Simulation summary

1. GaN(10-10) clean surface, reaction N2H4(g) → NH2* + NH2* (dissociative adsorption; NH2 goes to the Ga atom and NH2 to the N atom) at two top atoms that face each other across a trough (bare Ga and bare N), 1.32 nm² cell: r2SCAN+rVV10 zero-point correction to the activation barrier (from the adsorbed state) -0.15 eV, zero-point correction to the transition-state energy (relative to the separated reactants) -0.07 eV, zero-point correction to the adsorption energy before reaction 0.08 eV, zero-point correction to the reaction energy (from the separated reactants to the product) 0.03 eV
2. adsorbate-free GaN(10-10) with one Mg incorporated in the top layer at the closest like site not bonded to the reaction center, reaction Ga(CH3)3(g) → Ga(CH3)2* + CH3* (dissociative adsorption; Ga(CH3)2 goes to the N atom and CH3 to the Ga atom) at two bonded surface atoms (bare Ga and bare N), 1.32 nm² cell: r2SCAN+rVV10 zero-point correction to the activation barrier (from the adsorbed state) -0.01 eV, zero-point correction to the transition-state energy (relative to the separated reactants) 0.04 eV, zero-point correction to the adsorption energy before reaction 0.05 eV, zero-point correction to the reaction energy (from the separated reactants to the product) 0.05 eV
3. β-Si3N4(0001) (NH2: 6.0/nm², NH: 6.0/nm²), reaction N-Ti(NH2)2(NMe2)* + NH3 → N-Ti(NH2)3* + HNMe2 (co-reactant's ligand exchange; following N-H* + Ti(NMe2)4 → N-Ti(NMe2)3* + HNMe2 and then N-Ti(NMe2)3* + NH3 → N-Ti(NH2)(NMe2)2* + HNMe2 and then N-Ti(NH2)(NMe2)2* + NH3 → N-Ti(NH2)2(NMe2)* + HNMe2; the grafted Ti is bonded to one NH of the surface), 1.50 nm² cell: r2SCAN+rVV10 zero-point correction to the activation barrier (from the adsorbed state) -0.16 eV, zero-point correction to the transition-state energy (relative to the separated reactants) -0.05 eV, zero-point correction to the adsorption energy before reaction 0.11 eV, zero-point correction to the reaction energy (from the separated reactants to the separated products) 0.07 eV
4. bare monoclinic HfO2(-111), ligand transfer O* + GeF4 → O-GeF3* + F*, which hands F to a top Hf atom (originally bonded to 6 O), 1.31 nm² cell: r2SCAN+rVV10 (remark: the saddle covers only a later part of the step) zero-point correction to the activation barrier (from the adsorbed state) -0.03 eV, zero-point correction to the transition-state energy (relative to the separated reactants) 0.04 eV
5. clean anatase TiO2(101), reaction Si2Cl6 → SiCl3* + SiCl3* (dissociative adsorption; SiCl3 = trichlorosilyl), 1.16 nm² cell: r2SCAN+rVV10 zero-point correction to the activation barrier (from the adsorbed state) -0.01 eV, zero-point correction to the transition-state energy (relative to the separated reactants) -0.01 eV, zero-point correction to the adsorption energy before reaction 0.00 eV, zero-point correction to the reaction energy (from the separated reactants to the product) 0.02 eV
6. InN (11-20) surface, otherwise clean, reaction H2(g) + Cl* → H* + HCl(g) (exchange with a surface group; the molecule's H atom bonds to the surface group's Cl atom, and the rest of the molecule stays on the surface) at a surface In atom, a neighbouring N bears H, 1.40 nm² cell: r2SCAN+rVV10 (remark: the saddle covers only part of the step) zero-point correction to the activation barrier (from the adsorbed state) -0.03 eV, zero-point correction to the transition-state energy (relative to the separated reactants) 0.06 eV
7. otherwise bare InP(001)(2×4) mixed-dimer surface, reaction C(CH3)3* → H* + CH2C(CH3)2(g) (β-hydride elimination; the group's β H atom goes to a surface P atom that is bonded to its site) at the two atoms of one dimer (In-C(CH3)3 and bare P), 2.77 nm² cell: r2SCAN+rVV10 zero-point correction to the activation barrier -0.17 eV, zero-point correction to the reaction energy (to the separated products) -0.12 eV
8. clean Ge(100)-p(2×2) with buckled dimers, reaction WF6 → WF5* + F* (dissociative adsorption), 1.28 nm² cell: r2SCAN+rVV10 (remark: the saddle covers only part of the step) zero-point correction to the activation barrier (from the adsorbed state) 0.00 eV, zero-point correction to the transition-state energy (relative to the separated reactants) 0.02 eV